Calculated properties

formula	theory	remark	E_form (ref. CH4(g), H2O(g), H2(g)) [eV]
CH3C(CH)OH adsorbed on Al-terminated NiAl(100)	r2SCAN+rVV10//rev-vdW-DF2	the same calculation in rev-vdW-DF2 missed its lab check; some starts fell apart, so it may be short-lived	2.25